Simulation summary

Within DFT (PBEsol), NbVRh2Pt2Zn2 in C222 (remark: doubtful: it relaxed to a cell whose proportions differ from the given one's by over 8%) is found to have a mixing energy relative to NbRhPtZn and VRhPtZn in the I-4m2 structure of 4.900 meV per atom, an isotropic Poisson ratio (VRH) of 0.337, a longitudinal wave velocity of the polycrystalline aggregate of 5.217 km/s, a transverse sound velocity v_t of the polycrystalline aggregate of 2.587 km/s and a Debye temperature Θ_D from the average sound velocity of 357.7 K.